Formula  Space group  Case  Theory  Remark  Electronic DOS in a window of about ±0.4 eV centered on the Fermi energy [states/eV per atom]
Ga2InAg  P4/mmm, no. 123  -  LDA  -  0.360
LaN2  I4/mmm, no. 139  carbon substitutional on nitrogen, 2.5% C doping  HSE03  doubtful: the cells may differ in a second way, such as a distortion that only some of them made, so their differences needn't come from the stated change  0.412
Au5Pt4  I4/mmm, no. 139  neutral gold vacancy (next to 6 Au and 6 Pt), 27-atom supercell  r²SCAN  -  0.813
Hf6Si2P  P31m  neutral Si-on-P antisite, 54-atom cell  BEEF-vdW  -  0.380
SnGaAg6  P4/mmm, no. 123  palladium substitutional on silver (next to 8 Ag and 4 Ga), 1 of 24 replaced  r²SCAN+rVV10  -  0.297
Y3ScAl4  Im-3m  -  LDA  -  0.499
BaSrMgTaO6  F-43m  -  r²SCAN+D3(BJ)-ATM  -  0.671
ordered Hf0.75Ti0.25Se1.5Te0.5  P2/m, no. 10  antimony substitutional on selenium (next to 3 Hf), 1 of 24 replaced  rVV10  -  0.392